DFT results

formula	case	method	remark	result
Si(100)-(2×1), with one H on each dimer atom	N atom (in C2H6N; bonded to 2 C, and to Si of the surface) of the adsorbed product of the step Si-H* + HfCp(NMe2)3 → Si-NMe2* + HfH(C5H5)(NMe2)2, coverage 0.85 per nm²	HSE06 ΔSCF on r2SCAN+rVV10 geometries	not checked against measurements; the product may have lower forms	N 1s binding-energy shift relative to gas-phase HfCp(NMe2)3 (N bonded to 2 C and Hf), averaged over 3 atoms of this kind -0.05 eV
hydroxyl-covered monoclinic HfO2(-111) with OH densities of 2.3 nm⁻² (terminal) and 2.3 nm⁻² (bridging)	N atom (bonded to 2 C and Si, and to Hf of the surface) of intact adsorbed SiH2(NMe2)2, adsorbate coverage of 0.76 per nm²	PBEsol ΔSCF on r2SCAN+rVV10 geometries	not checked against measurements; a bond of the surface opens	core-level N 1s binding-energy shift (relative to N bonded to 2 C and Si in gaseous SiH2(NMe2)2) -0.23 eV
clean C54-TiSi2(001)	N atom (bonded to 2 C and Zr, and to Ti of the surface; one of 3 alike) of intact adsorbed Zr(NMe2)4, adsorbate coverage of 0.64 per nm²	PBEsol ΔSCF on r2SCAN+rVV10 geometries	not checked against measurements; the thin slab distorts; the surface is metastable, as it has a lower form; a bond of the surface opens	N 1s BE shift (adsorbate-free surface WF added, ref. N bonded to 2 C and Zr in TDMAZ gas) -0.30 eV
amorphous Al2O3 between TaN(001) electrodes with 4.8 more O per nm²	N atom (bonded to 4 Ta at 2.06 to 2.38 Å and 1 La at 2.48 Å; bonded to the added La; in the electrode's outer plane) at La on Ta's site (0.8 Å outside the electrode's outer plane) in a stack	LAK ΔSCF on r2SCAN geometries	atoms' shifts narrowly missed their lab check; one small model of the interface; the stack has a lower, rebuilt form; includes a wider rearrangement of the stack; atoms move off their sites	N 1s core-level shift relative to the same atom in the defect-free structure -0.61 eV
bare Si0.5Ge0.5(100), with buckled dimers (p(2×2))	N atom (in FN; bonded to F, and to Si and Ge of the surface) of reacted NF3 (split into FN (on Ge and Si), F (on Si) and F (on Ge)), coverage 0.82 per nm²	PBEsol ΔSCF on r2SCAN+rVV10 geometries	not checked against measurements; one random arrangement of the alloy; other products may be lower; less sure, as electrons probably drifted into a level that the hole pulls down	XPS chemical shift of N 1s vs. N bonded to 3 F in NF3(g) -10.38 eV
sinoite (disilicon dinitride oxide)	Ge_Si defect, charge -2, atom: N with 2 Si at 1.68 Å and 1 Ge at 2.04 Å, 1.8 Å from the defect	HSE06 ΔSCF on r2SCAN geometries	such values missed their lab check; metastable, as the same atoms form a lower defect	N 1s XPS chemical shift relative to the defect-free host -2.59 eV
(101) face of alpha-cristobalite SiO2 carrying 4.9 hydroxyls per square nanometre as single silanols	N atom (in C16H41N4Nb; bonded to H, 2 C and Nb; donating an H bond to O; N-C 1.48 to 1.50 Å, N-Nb 2.29 Å) of reacted Nb(NtBu)(NEt2)3 (turned into C16H41N4Nb (with H2 from the slab, on O)), adsorbate coverage of 0.61 per nm²	r2SCAN ΔSCF on r2SCAN+rVV10 geometries	not checked against measurements; other products may be lower	core-level N 1s binding-energy shift (relative to N bonded to 2 C and Nb in gaseous Nb(NtBu)(NEt2)3, a mean over 3 such atoms) 2.09 eV; initial-state part of the N 1s shift (relative to N bonded to 2 C and Nb in gaseous Nb(NtBu)(NEt2)3, a mean over 3 such atoms) 2.18 eV; final-state (screening) part of the N 1s shift (relative to N bonded to 2 C and Nb in gaseous Nb(NtBu)(NEt2)3, a mean over 3 such atoms) -0.09 eV
p(2×2) asymmetric-dimer reconstruction of clean Ge(100)	N atom (in C2H6N; bonded to 2 C, and to Ge of the surface) of the adsorbed product of the step ZrCp(NMe2)3 → Zr(C5H5)(NMe2)2* + NMe2*, adsorbate coverage of 0.78 per nm²	PBEsol ΔSCF on r2SCAN+rVV10 geometries	not checked against measurements; the product may have lower forms	ΔEB N 1s relative to ZrCp(NMe2)3 in the gas phase, N with 2 C and Zr neighbours, averaged over 3 atoms -0.36 eV